DFT results

Compound  Space group  Method  Calculated band-gap energy [eV]  measured
PbSe  I4/mmm  HSE06  1.04  PbSe (Fm-3m): band gap 0.28 eV (300 K)